Simulation summary

## trigonal S1 Sb2 Sc3 (space group #164)
DFT-r2SCAN results
ρ_calc: 5.01 g/cm^3
decomposition energy (negative if stable): 63 meV per atom
E_coh per atom: 4.75 eV per atom
DOS at E_F: 0.32 per eV per atom

## CsK2CoO2 (space group I4/mmm)
DFT-r2SCAN results
ρ_calc: 3.72 g/cm^3
decomposition energy (negative if stable): -22 meV per atom
E_coh per atom: 3.35 eV per atom

## cubic Fe1 V3 (space group #225)
DFT-r2SCAN results
ρ_calc: 6.89 g/cm^3
decomposition energy (negative if stable): 23 meV per atom
E_coh per atom: 4.73 eV per atom
DOS at E_F: 0.66 per eV per atom

## cubic Cu3 O12 Ru4 (space group #204)
DFT-r2SCAN results
ρ_calc: 6.61 g/cm^3
decomposition energy (negative if stable): -6 meV per atom
E_coh per atom: 4.75 eV per atom
DOS at E_F: 0.25 per eV per atom

## tetragonal Ir3 Si1 (space group #140)
DFT-r2SCAN results
ρ_calc: 18.31 g/cm^3
decomposition energy (negative if stable): 29 meV per atom
E_coh per atom: 6.91 eV per atom
DOS at E_F: 0.58 per eV per atom
measured: density = 18.52 g/cm³ (SeTl type)

## MgAl2Se2S2 (space group R-3m)
DFT-r2SCAN results
ρ_calc: 3.09 g/cm^3
decomposition energy (negative if stable): -1 meV per atom
E_coh per atom: 4.12 eV per atom

## La2Ni4GeP3 (space group P4mm)
DFT-r2SCAN results
ρ_calc: 7.08 g/cm^3
decomposition energy (negative if stable): 34 meV per atom
E_coh per atom: 5.03 eV per atom
DOS at E_F: 0.46 per eV per atom

## tetragonal B3 Cr5 (space group #140)
DFT-r2SCAN results
ρ_calc: 6.73 g/cm^3
decomposition energy (negative if stable): 39 meV per atom
E_coh per atom: 4.78 eV per atom
DOS at E_F: 0.70 per eV per atom

## tetragonal lithium calcium germanate (space group #121)
DFT-r2SCAN results
ρ_calc: 3.66 g/cm^3
decomposition energy (negative if stable): -15 meV per atom
E_coh per atom: 5.01 eV per atom

## LaPdSb2 (space group P4/nmm)
rev-vdW-DF2 results
ρ_calc: 7.95 g/cm^3
decomposition energy (negative if stable): -13 meV per atom
DOS at E_F: 0.76 per eV per atom

## monoclinic Ag1 Ga1 Mo2 O8 (space group #15)
DFT-r2SCAN results
ρ_calc: 5.99 g/cm^3
decomposition energy (negative if stable): 14 meV per atom
E_coh per atom: 5.13 eV per atom

## orthorhombic Ir2 Mn1 (space group #63)
DFT-r2SCAN results
ρ_calc: 17.61 g/cm^3
decomposition energy (negative if stable): 94 meV per atom
E_coh per atom: 6.06 eV per atom
DOS at E_F: 0.94 per eV per atom